DFT-LDA run on Sn2Ge2CSi7 in Cm (remark: doubtful: it includes the strain energy of another functional's geometry) finished: alloy formation enthalpy from the Cm parent compounds Sn₂Ge₃Si₇ and Sn₂C₃Si₇ = 59.79 meV atom⁻¹